Simulation summary

CdAl2SnO6 (P-3m1) by MACE-MPA-0+D3(BJ) (machine-learned potential) → volume 11.6 Å3/atom
TiZrTaNbS8 (P2/m) by PBE+D3(BJ) → formation energy -1.32 eV per atom